Computed values

Within HSE06 hybrid DFT, a (110)-oriented monoclinic O8 Pd3 Zn2 surface [C2/m] (10.0 Å slab) is found to have a surface energy σ of 1.30 J m⁻². monoclinic In2 La3 Ni4 [C2/m] was studied in DFT (PBEsol), where its average nearest-neighbor distance around In (CN = 5) equals 2.627 Å. Within r2SCAN meta-GGA, a (010)-oriented orthorhombic ordered Ta$_{0.5}$Nb$_{0.5}$Au surface [Cmm2] (8.4 Å slab) is found to have a workfunction of 4.66 eV. Within HSE06 hybrid DFT, a (010)-oriented monoclinic Ti4 W1 surface [P2$_{1}$/m] (4.6 Å slab) is found to have a N(E) within ~0.2 eV of E$_{F}$ of 1.062 states/eV per atom.